DFT results

Crystal	Theory	Remark	Result
hollandite-type RbV<sub>4</sub>O<sub>8</sub>	r²SCAN	-	largest atomic magnetic moment 1.00 Bohr magnetons; net magnetization 0.40 T; magnitude of the spin polarization at the Fermi level 100 %; lowest energy among non-FM spin configurations, referenced to FM 19 meV per magnetic atom
cubic Rb<sub>2</sub>MnF<sub>6</sub>	r2SCAN+U	the magnetic order is undecided	largest atomic magnetic moment 2.50 Bohr magnetons; net magnetization 0.23 T; lowest energy among non-FM spin configurations, referenced to FM 0.0 meV per magnetic atom